Computed values

Q: What does PET-OMat-S (machine-learned potential) give for the (112̄0) facet of AgCrSe₂ (silver chromium diselenide) (R3m, #160) (3.8 Å thick film)?
A: The surface formation energy is 0.3 J/m2.

Q: What does LDA give for a nanosheet of Janus SnSSe (P3m1, #156) (1L)?
A: The ΔHf is -0.4 eV atom⁻¹.

Task: estimate the GGA-PBE result for Sc at the Zr position in ZrTi₃Si₄ (Pm, #6) (-2.4% biaxial strain in the (100) plane (indexed on the ordered cell), 1 in 4).
Answer: electronic density of states near the Fermi level (within about 0.4 eV) 0.403 states/eV per atom

Task: estimate the GGA-PBEsol result for the (11-20) surface of CdZnO2 (P3m1) (10.1 Å film).
Answer: surface formation energy 0.7 J/m2

Q: What does GGA-PBE give for the (100) Sr₂TiSnO₆ surface (I4/m, #87) (5.6 Å thick film)?
A: The theoretical electronic band gap is 3.1 eV.

Task: estimate the PBE+D3(BJ) result for TaMoS₃Se (P3m1, #156).
Answer: a 3.257 angstrom and c lattice constant 12.20 angstrom

Task: estimate the PBE+D3 result for a neutral Al vacancy defect in GaAlAs₂ (P3m1, #156) (biaxially strained by -0.8% in the (0001) plane, supercell of 36 atoms, pure-element chemical potentials) (remark: doubtful: it includes the strain energy of another functional's geometry).
Answer: defect formation energy 3.5 eV

Task: estimate the GGA-PBEsol result for NbMnC (Pnc2, #30).
Answer: electronic density of states near the Fermi level (within about 0.4 eV) 0.703 states/eV per atom, spin polarisation near the Fermi level 17.89 % and largest single-site spin moment (m_max) 1.481 μB